First-principles data

monoclinic copper silver bismuth oxide CuAgBi₂O₄ (space group C2/m) by r²SCAN+rVV10 -> CuBiO₂–AgBiO₂ mixing energy (C2/m endmembers as reference) -5.691 meV atom⁻¹